Simulation summary

## MgCd4S2Se3 (space group Cm), P substituting for S (next to 4 Cd), 1 in 6
PET-OMAD-S+D3(BJ) (machine-learned potential) results
substitution energy: 2.2 eV

## TaIr4Al5 (space group P4/mmm)
r2SCAN results
volume: 14 Å³ per atom

## Cs2SeTe2 (space group Cmc21)
rSCAN results
calculated band gap: 0.7 eV

## Cd2Zn4SeTe5 (space group P1), neutral Vac_Te center (site 5 of 5), 24-atom simulation cell, with respect to the elemental phases
MS-B86bl results
remark: doubtful: it includes the strain energy of another functional's geometry
formation energy: 2.5 eV

## Nb2VAu (space group P4/mmm), (110) surface, 9.1 Å film
HSE06 results
work function: 4.3 eV

## Sr3Cu4Al2 (space group C2/m), (1 1 0) slab, 16.0-Å-thick slab
optB88-vdW results
calculated band gap: 0.0 eV

## Cu2SiS2Se (space group Imm2), (010) surface, 22.0 Å film
mBEEF results
remark: doubtful: it includes the strain energy of another functional's geometry
surface energy: 0.2 J/m²

## GdCuGa3 (space group I4mm), (1 0 0) slab, 4.1-Å-thick slab
r2SCAN results
spin polarisation near the Fermi level: -23.77 %
largest spin moment on one atom: 6.860 μB

## Sc3IrO (space group Cmcm), neutral O vacancy, 30-atom cell
PBEsol results
density of states within about 0.4 eV of the Fermi level: 0.810 states/eV per atom

## ordered Sn0.1Si0.4Ge0.5 (space group R3m), neutral Vac_Ge center (site 2 of 5), 30-atom supercell
HSE06 results
density of states within about 0.4 eV of the Fermi level: 0.160 states/eV per atom

## In2BSb3 (space group I-4m2), (1 0 0) slab, 6.4-Å-thick slab
PBEsol results
work function: 4.6 eV

## ScHfCoZn (space group P4mm), Zr_Hf center, dopant: Zr, 12.5%
PBEsol results
remark: doubtful
net spin moment of the cell: 0.000 μB
largest spin moment on one atom: 0.000 μB

## ScAlSe2Te (space group Imm2)
HSE06 results
calculated band gap: 1.3 eV

## wurtzstannite Cu2HgGeS4, In_Ge center, 1 out of 4
HSE06 results
substitution energy: 0.4 eV

## Sr3MnN3 (space group P63/m), B_N center, 1 out of 12
PBEsol results
density of states within about 0.4 eV of the Fermi level: 0.443 states/eV per atom
spin polarisation near the Fermi level: 47.65 %
net spin moment of the cell: 3.357 μB
largest spin moment on one atom: 0.866 μB

## Nb4NiAs (space group P4/mcc), Ta_Nb center, 1 out of 16
r2SCAN results
lattice constant a: 6.225 Å
lattice constant c: 5.048 Å
mean distance from the doped site to its 5 nearest neighbours: 2.692 Å
change in volume per atom: -0.065 %

## LaPt4Zn (space group F-43m)
rVV10 results
density of states within about 0.4 eV of the Fermi level: 0.401 states/eV per atom

## CaPd2In7 (space group I4/mmm), (100) surface, 4.6 Å film
HSE06 results
calculated band gap: 0.0 eV

## β-mercury(II) sulfide (space group F-43m), P_S center, 1 out of 16
vdW-DF-cx results
calculated gap between filled and empty levels: 0.000 eV

## Y3ScPt4Ag4 (space group Cm)
HSE12+SOC results
density of states within about 0.4 eV of the Fermi level: 0.367 states/eV per atom

## Y2Rh2Zn (space group C2/c), (1 0 0) slab, 9.5-Å-thick slab
r²SCAN+rVV10 results
density of states within about 0.2 eV of the Fermi level: 0.614 states/eV per atom

## RaSrS2 (space group R-3m), P_S center, 1 out of 14
r2SCAN results
lattice constant a: 4.490 Å
lattice constant c: 21.97 Å
mean distance from the doped site to its 6 nearest neighbours: 3.228 Å
change in volume per atom: 0.706 %

## TiTa2NbC4 (space group I-4m2)
mBEEF results
remark: doubtful: it includes the strain energy of another functional's geometry
formation energy: -0.7 eV per atom

## CuPd5AuSn (space group Amm2)
LDA results
calculated band gap: 0.0 eV